* Y2ScAlO6 [R-3], (11-20) surface, 10.9 Å film: DFT (PBEsol) conduction band minimum below the vacuum level 2.3 eV